Na4Co7(PO4)6 [Cm] by r²SCAN+U → ⟨q_Bader⟩(Na) 0.91 e, ⟨q_Bader⟩(Co) 1.46 e, ⟨q_Bader⟩(P) 3.86 e, ⟨q_Bader⟩(O) -1.54 e
Ce2(CN2)NCl [Cmmm] by r2SCAN meta-GGA → ⟨q_Bader⟩(Ce) 1.96 e, ⟨q_Bader⟩(C) 1.77 e, ⟨q_Bader⟩(N) -1.63 e, ⟨q_Bader⟩(Cl) -0.80 e
V4W3Ru [Pmmm] by r2SCAN meta-GGA → ⟨q_Bader⟩(V) 0.83 e, ⟨q_Bader⟩(W) -0.69 e, ⟨q_Bader⟩(Ru) -1.25 e
BaPd2P [I41/amd] by r²SCAN+rVV10 → ⟨q_Bader⟩(Ba) 1.41 e, ⟨q_Bader⟩(Pd) -0.44 e, ⟨q_Bader⟩(P) -0.52 e
Rb2Pu(BO3)2 [R-3m] by r²SCAN+U → ⟨q_Bader⟩(Rb) 0.86 e, ⟨q_Bader⟩(Pu) 2.57 e, ⟨q_Bader⟩(B) 2.41 e, ⟨q_Bader⟩(O) -1.52 e
Na3MnCr2O6 [C2/m] by r²SCAN+U → ⟨q_Bader⟩(Na) 0.86 e, ⟨q_Bader⟩(Mn) 1.78 e, ⟨q_Bader⟩(Cr) 1.82 e, ⟨q_Bader⟩(O) -1.34 e
Sc2ZrIr3 [Cmmm] by r2SCAN meta-GGA → ⟨q_Bader⟩(Sc) 1.63 e, ⟨q_Bader⟩(Zr) 1.77 e, ⟨q_Bader⟩(Ir) -1.68 e
Y3ScMg12 [P4/mmm] by r2SCAN meta-GGA → ⟨q_Bader⟩(Y) 1.01 e, ⟨q_Bader⟩(Sc) 0.86 e, ⟨q_Bader⟩(Mg) -0.32 e
CuMn2S4 [Fd-3m] by r2SCAN meta-GGA → ⟨q_Bader⟩(Cu) 0.62 e, ⟨q_Bader⟩(Mn) 1.35 e, ⟨q_Bader⟩(S) -0.83 e
Ti2Ru5AlB2 [P4/mbm] by r2SCAN meta-GGA → ⟨q_Bader⟩(Ti) 1.54 e, ⟨q_Bader⟩(Ru) -0.90 e, ⟨q_Bader⟩(Al) 1.97 e, ⟨q_Bader⟩(B) -0.26 e
La3Ni2Ag2Si4 [Immm] by r2SCAN meta-GGA → ⟨q_Bader⟩(La) 1.53 e, ⟨q_Bader⟩(Ni) -0.55 e, ⟨q_Bader⟩(Ag) -0.74 e, ⟨q_Bader⟩(Si) -0.51 e
Mn5(SO4)(OH)8 [P-1] by r²SCAN+U → ⟨q_Bader⟩(Mn) 1.56 e, ⟨q_Bader⟩(H) 0.58 e, ⟨q_Bader⟩(S) 4.03 e, ⟨q_Bader⟩(O) -1.37 e
KFeAuI5 [C2/c] by r²SCAN+U+rVV10 → ⟨q_Bader⟩(K) 0.85 e, ⟨q_Bader⟩(Fe) 1.11 e, ⟨q_Bader⟩(Au) 0.02 e, ⟨q_Bader⟩(I) -0.40 e
TbAl2 [Fd-3m] by r2SCAN meta-GGA → ⟨q_Bader⟩(Tb) 1.22 e, ⟨q_Bader⟩(Al) -0.61 e
YbZrAs2 [R-3m] by r2SCAN meta-GGA → ⟨q_Bader⟩(Yb) 1.48 e, ⟨q_Bader⟩(Zr) 1.79 e, ⟨q_Bader⟩(As) -1.63 e
Cr5Rh [Cmmm] by r2SCAN meta-GGA → ⟨q_Bader⟩(Cr) 0.25 e, ⟨q_Bader⟩(Rh) -1.24 e
UO2(SeO4) [P21/c] by r2SCAN meta-GGA → ⟨q_Bader⟩(U) 3.15 e, ⟨q_Bader⟩(Se) 3.07 e, ⟨q_Bader⟩(O) -1.04 e
Ba3Al2P4 [C2/c] by r²SCAN+rVV10 → ⟨q_Bader⟩(Ba) 1.36 e, ⟨q_Bader⟩(Al) 2.10 e, ⟨q_Bader⟩(P) -2.07 e
Sc5Al2 [R-3m] by r2SCAN meta-GGA → ⟨q_Bader⟩(Sc) 0.89 e, ⟨q_Bader⟩(Al) -2.23 e
Pd8Ge2Sb [C2/m] by r2SCAN meta-GGA → ⟨q_Bader⟩(Pd) -0.20 e, ⟨q_Bader⟩(Ge) 0.52 e, ⟨q_Bader⟩(Sb) 0.59 e
CaScMg2Au4 [R-3m] by r2SCAN meta-GGA → ⟨q_Bader⟩(Ca) 1.39 e, ⟨q_Bader⟩(Sc) 1.67 e, ⟨q_Bader⟩(Mg) 1.57 e, ⟨q_Bader⟩(Au) -1.55 e
Pt12AuSb3 [P4/mmm] by r2SCAN meta-GGA → ⟨q_Bader⟩(Pt) -0.27 e, ⟨q_Bader⟩(Au) 0.00 e, ⟨q_Bader⟩(Sb) 1.08 e
LaPuZn2Sb2O2 [P4mm] by r2SCAN meta-GGA → ⟨q_Bader⟩(La) 1.98 e, ⟨q_Bader⟩(Pu) 1.96 e, ⟨q_Bader⟩(Zn) 0.35 e, ⟨q_Bader⟩(Sb) -0.97 e, ⟨q_Bader⟩(O) -1.35 e
Ti10BSb6 [P-31m] by r2SCAN meta-GGA → ⟨q_Bader⟩(Ti) 1.12 e, ⟨q_Bader⟩(B) -1.90 e, ⟨q_Bader⟩(Sb) -1.56 e
NiIrZnGa [F-43m] by r2SCAN meta-GGA → ⟨q_Bader⟩(Ni) -0.02 e, ⟨q_Bader⟩(Ir) -1.13 e, ⟨q_Bader⟩(Zn) 0.50 e, ⟨q_Bader⟩(Ga) 0.65 e
Hf2TiRu [P4/mmm] by r2SCAN meta-GGA → ⟨q_Bader⟩(Hf) 0.81 e, ⟨q_Bader⟩(Ti) 0.21 e, ⟨q_Bader⟩(Ru) -1.83 e
Li2ZnS2 [P3m1] by r2SCAN meta-GGA → ⟨q_Bader⟩(Li) 0.89 e, ⟨q_Bader⟩(Zn) 0.90 e, ⟨q_Bader⟩(S) -1.34 e
Ag5Mn2F12 [C2/m] by r²SCAN+U → ⟨q_Bader⟩(Ag) 0.91 e, ⟨q_Bader⟩(Mn) 2.02 e, ⟨q_Bader⟩(F) -0.71 e
VMo2Rh3 [Cmmm] by r2SCAN meta-GGA → ⟨q_Bader⟩(V) 1.07 e, ⟨q_Bader⟩(Mo) 0.64 e, ⟨q_Bader⟩(Rh) -0.78 e
TlBe2(BO3)F2 [R32] by r2SCAN meta-GGA → ⟨q_Bader⟩(Tl) 0.90 e, ⟨q_Bader⟩(Be) 1.77 e, ⟨q_Bader⟩(B) 2.43 e, ⟨q_Bader⟩(O) -1.69 e, ⟨q_Bader⟩(F) -0.89 e
MgRh2 [P63/mmc] by r2SCAN meta-GGA → ⟨q_Bader⟩(Mg) 1.62 e, ⟨q_Bader⟩(Rh) -0.81 e
monoclinic Cu6Sn5 by r2SCAN meta-GGA → ⟨q_Bader⟩(Cu) -0.20 e, ⟨q_Bader⟩(Sn) 0.24 e